At the r²SCAN+rVV10 level, Y6PdBi2 (space group P-62m, hexagonal) shows a net magnetic moment μ of 0.50 μ_B/atom.

According to r²SCAN, HfTi2In (space group P4/mmm, tetragonal) has a net magnetic moment μ of 0.00 μ_B/atom.

According to r²SCAN+U+rVV10, Cu2PuO6 (space group P-1, triclinic) has a net magnetic moment μ of 0.00 μ_B/atom.

At the r²SCAN+U level, BaSrYWO6 (space group P2) shows a net magnetic moment μ of 0.10 μ_B/atom.